Calculated properties

| Compound | Symmetry | Case | Functional | Heat of solution of Mo [eV] | Heat of solution of Mo at saturation [eV] | Change of volume by one atom of Mo [Å³] |
|---|---|---|---|---|---|---|
| Ti4BN2 | Cmcm, No. 63 | dilute-limit Mo incorporation | r2SCAN | 0.49 | 0.60 | -1.0 |